intermetallic Ag3Zn2In2 (P-1, No. 2) by DFT-r2SCAN => reflectance (450 nm) 78 %, reflectance (550 nm) 76 %, reflectance (633 nm) 77 %, reflectance (650 nm) 77 %